Crystal & Space group & System & Functional & Remark & Surface energy [J/m²] \\
\hline
LaBaTe2(10-10) & R-3m & slab thickness = 6.7 Å & PBEsol & - & 0.82 \\
Sc5ZrRh6 & Cmmm & (010) surface, 13.5 Å film & r²SCAN+rVV10 & - & 1.92 \\
InPt2Mg(100) & I4/mmm & slab thickness = 10.4 Å & PET-OMat-S (machine-learned potential) & - & 1.02 \\
USiS & P4/nmm & (100) surface, 9.3 Å film & PBEsol & - & 1.70 \\
Al2SiSe(110) & I-42d & slab thickness = 4.0 Å & HSE06 & doubtful: it includes the strain energy of another functional's geometry & 0.60 \\
AlIrF6(10-10) & R-3 & slab thickness = 4.3 Å & r²SCAN & - & 0.82 \\
MoVP2(10-10) & P-3m1 & slab thickness = 8.1 Å & PBEsol & - & 1.95 \\
Zn5Cu4Ag(110) & P4/mmm & slab thickness = 6.0 Å & PBEsol & - & 1.39 \\